cubic CsKGeCl6 in F-43m by r²SCANh → calculated direct gap Eg,dir 3.366 eV